When monoclinic Cu2Ga2TeSe3 (C2) is calculated with r²SCAN, the electronic contribution to the dielectric constant from r2SCAN is 10.14.
We ran r²SCAN on beta-tantalum oxide nitride (P21/c) and found that its electronic contribution to the dielectric constant from r2SCAN is 7.89.